At the GGA-PBEsol level, Al3LuN4 (P3m1, trigonal) (remark: without LO-TO splitting) shows a highest phonon wavenumber at q = 0 (without LO–TO splitting) of 801 1/cm. According to GW (G0W0 from PBE), ordered Ga0.75Al0.25P0.25As0.75 (Cm, monoclinic) has a calculated min. direct gap of 1.768 eV.